{"formula": "barium oxide BaO3", "sg": "Aea2, orthorhombic", "case": "at 2.5 GPa", "xc": "DFT-r2SCAN", "distance from Ba to its farthest first-shell neighbor [Å]": 2.891, "volumetric strain [%]": -4.413}
{"formula": "CsO3", "sg": "P21", "case": "on the lattice of RbO3", "xc": "DFT-r2SCAN", "DOS near E_F (about ±0.2 eV) [states/eV per atom]": 0.987}
{"formula": "ZnPb2I6", "sg": "C2/m", "xc": "rVV10", "lowest zone-center optical phonon frequency (negative if imaginary) [1/cm]": -59.57}
{"formula": "ordered YSc0.5In0.5N2", "sg": "P4mm, tetragonal", "case": "+1% biaxial strain in the (001) plane", "xc": "PET-MAD-S 1.6 (machine-learned potential)", "mean atomic volume [Å³/atom]": 13.6}
{"formula": "intermetallic TiAuIn2", "sg": "P4/mmm, tetragonal", "case": "-3.6% uniaxial strain along [001]", "xc": "WC", "DOS near E_F (about ±0.2 eV) [states/eV per atom]": 0.538, "mean Fermi velocity ⟨v_F⟩ [10⁵ m/s]": 4.230}
{"formula": "sodium gold aluminum fluoride NaAu2AlF6", "sg": "R-3, rhombohedral", "xc": "r2SCAN+rVV10", "remark": "doubtful", "hole effective mass (harmonic mean over directions) [m_e]": 4.559}
{"formula": "NaLi2AcP2", "sg": "P-3m1", "case": "-1.5% biaxial strain in the (0001) plane", "xc": "DFT-r2SCAN", "length of lattice vector a [Å]": 4.341, "unit-cell edge length c [Å]": 7.308, "theoretical density [g/cm³]": 4.537, "mean nearest-neighbour distance [Å]": 2.710, "min. P–1NN distance [Å]": 2.597, "distance from P to its farthest first-shell neighbor [Å]": 3.152}
{"formula": "Ba2AgSbO6", "sg": "I4/m, tetragonal", "xc": "DFT-HSE06", "heat of formation [eV atom⁻¹]": -1.67}